First-principles data

r2SCAN predicts that Zr6Pt2C (P21/c) has a ⟨V$_{Bader}$⟩(Zr) of 17.3 Å3, a ⟨V$_{Bader}$⟩(Pt) of 30.7 Å3 and a ⟨V$_{Bader}$⟩(C) of 14.8 Å3.

r2SCAN+rVV10 predicts that Sr$_2$Sc$_2$Bi$_2$S (I4/mmm) has a reflectance dip wavelength of 410 nm and a dip reflectance of 36 %.

r2SCAN predicts that MgTi$_2$W (P4/mmm) has a g(E$_F$) of 0.88 per eV per atom.

r2SCAN gives YNiAg (Cmcm) a second-order elastic constant C$_{44}$ of 30.5 GPa, a second-order elastic constant C$_{55}$ of 46.9 GPa and a second-order elastic constant C$_{66}$ of 32.3 GPa.

r2SCAN + SOC gives CoMnN$_2$ (R3m) a magnetocrystalline anisotropy coefficient of -0.23 MJ/m³ and a magnetocrystalline energy of -0.029 meV per magnetic atom.

r2SCAN gives TaMoPd4 (Pmmm) a second-order elastic constant C$_{44}$ of 136 GPa, a second-order elastic constant C$_{55}$ of 60.3 GPa and a second-order elastic constant C$_{66}$ of 130 GPa.

r2SCAN+rVV10 gives AgAl$_4$Te$_7$ (Pmn2$_1$) a cell volume per atom of 35 Å3/atom.

r2SCAN predicts that MnAu$_6$Al (I4/mmm) has a ħω_p (intraband, unscreened) of 6.89 eV, a minimum unscreened plasma energy over polarizations of 6.48 eV, a −Re(ε)/Im(ε) at a wavelength of 633 nm of 0.84, an opaque-surface solar absorptance α$_{sol}$ of 30 %, a luminous transmittance of a 10 nm thick film of 33 % and a width of the hyperbolic frequency range of 0.00 eV.

r2SCAN+rVV10 predicts that CCl$_4$ phase III has an electron effective mass m* of 6.40 m_e.

r2SCAN predicts that PuTh3Ca4N8 (No. 166) has an in-plane (ab) electron effective mass of 7.6 m_e and an effective mass of electrons along the crystallographic c axis of 29 m_e.

r2SCAN gives Ca$_2$Ag$_3$Al (Fmmm) a L* of 88, an a* coordinate in CIELAB color space of -4, a yellowness (b*) of -2 and a C* of 4.

r2SCAN+rVV10 predicts that La$_6$SbTe$_3$S$_2$ (C2/m) has a plasma energy ħω_p of 2.87 eV, an RMS Fermi velocity of 4.44 ×10⁵ m/s, an electrical resistivity times electron MFP of 28.0 ×10⁻¹⁶ Ω m², a ħω_p,min of 2.14 eV, a Drude plasma energy (maximum over directions) of 3.21 eV and a resistivity scaling figure of merit ρλ for the best axis of 23.3 ×10⁻¹⁶ Ω m².